DFT results

SevenNet-l3i5 (machine-learned potential) run on MnRu₃Ga₂ intermetallic in P2/m finished: V/N = 13.7 Å^3/atom
PBEsol run on TaV2Ru in F-43m finished: V/N = 14.1 Å^3/atom